We ran hybrid DFT (HSE06) on MgIn₂P₄ (I-42d, #122) and found that its calculated band gap is 1.75 eV.